La2Zr3Zn2 in R3m, (11-20) surface, 12.7 Å film by HSE12s → vacuum work function 3.41 eV
Mg5TiIr6, (001) thin film, parent-cubic {110} orientation, thickness of about 13 Å, with replacement of the outermost magnesium by indium by SOGGA → vacuum work function 4.31 eV